First-principles data

| Compound | System | Method | Remark | Result |
|---|---|---|---|---|
| α-cristobalite SiO2(101) with 4.9 single silanols per nm² | reaction O-Mn(C5H5)* + H2O + H2O → O-Mn(OH)* + CpH + H2O (co-reactant's ligand exchange; following O-H* + MnCp2 → O-Mn(C5H5)* + CpH; the grafted Mn is bonded to one O and one OH of the surface), 1.63 nm² cell | HSE06-D3(BJ)//r2SCAN+rVV10 | not checked against measurements; the reference surface isn't in its lowest form; the reference surface relaxed to a lower form | pre-reaction co-adsorption energy of both molecules, negative for binding -1.67 eV |
| β-Si$_3$N$_4$(0001) with NH$_2$ and NH coverages of 6.0 and 6.0 nm⁻² | etch step (*N)2(*NH)Si(OH) + H2O(g) + H2O(g) → (*N)(*NH)Si(OH)2 + *NH + H2O(g) (H2O breaking the Si-N back bond (to *N), with a second H2O as the proton's relay), 1.50 nm² cell | HSE06-D3(BJ)//r2SCAN+rVV10 with a ωB97M-V cluster correction | not checked against measurements | E$_{coads}$ (both molecules before reaction, negative when bound) -1.00 eV; relative energy of the separated products (separated reactants = 0) 0.96 eV; reaction energy from separated reactants to adsorbed products 0.64 eV |
| Ge(111), with one H on each top Ge atom | etch step (*Ge)2GeF2 + HF(g) + H2O(g) → (*Ge)GeF3 + *GeH + H2O(g) (HF breaking the Ge-Ge back bond, with H2O as the proton's relay; once the site has reacted with 1 HF), 1.25 nm² cell | RPBE//r2SCAN+rVV10 | not checked against measurements | E$_{coads}$ (both molecules before reaction, negative when bound) -0.44 eV; relative energy of the separated products (separated reactants = 0) 0.25 eV; reaction energy from separated reactants to adsorbed products 0.36 eV; desorption energy of the gas-phase product -0.11 eV |